Calculated properties

Within HSE06, the S–F complex (S_{C}–F_{i}) in 4H-silicon carbide (most favourable atomic arrangement for each defect charge) (remark: not checked against measurements) is found to have a thermodynamic transition level ε(0/-1) relative to the valence band maximum at a hydrostatic volumetric strain of -1.5% of 3.090 eV, a thermodynamic transition level ε(0/-1) relative to the valence band maximum at a hydrostatic volumetric strain of +1.5% of 3.057 eV, a (0/-1) charge transition level above the VBM at +2% biaxial strain in the (001) plane of 2.919 eV, an ε(0/-1) − E_VBM for the lowest-energy orientation under [100] uniaxial stress at -1% strain of 3.003 eV and an ε(0/-1) − E_VBM for the lowest-energy orientation under [100] uniaxial stress at +1% strain of 3.016 eV.
Within HSE06, the B–Ga complex (BMg–GaMg) in periclase (magnesium oxide) (most favourable atomic arrangement for each defect charge) (remark: not checked against measurements) is found to have a thermodynamic transition level ε(+2/0) relative to the valence band maximum at a hydrostatic volumetric strain of -1.5% of 5.191 eV, a thermodynamic transition level ε(+2/0) relative to the valence band maximum at a hydrostatic volumetric strain of +1.5% of 5.014 eV, a charge transition level ε(+2/0) relative to the VBM at -2% biaxial strain in the (001) plane, most favorable defect orientation of 5.159 eV, a charge transition level ε(+2/0) relative to the VBM at +2% biaxial strain in the (001) plane, most favorable defect orientation of 4.888 eV, an ε(+2/0) − E_VBM for the lowest-energy orientation under [110] uniaxial stress at -1% strain of 5.061 eV and an ε(+2/0) − E_VBM for the lowest-energy orientation under [110] uniaxial stress at +1% strain of 5.007 eV.